Computed values

* the product complex of the gas-phase ligand exchange WHCl4 + AlH3 → WH2Cl3 + AlH2Cl, doublet: ωB97X-V tungsten–aluminum interatomic distance for the additional bond joining the reactants 2.91 Å, Mayer bond order for the additional inter-reactant W-Al bond 0.30, tungsten–hydrogen interatomic distance for the additional bond joining the reactants 1.78 Å, Mayer bond order for the additional inter-reactant W-H bond 0.56, chlorine–aluminum interatomic distance for the additional bond joining the reactants 2.24 Å, Mayer bond order for the additional inter-reactant Cl-Al bond 0.74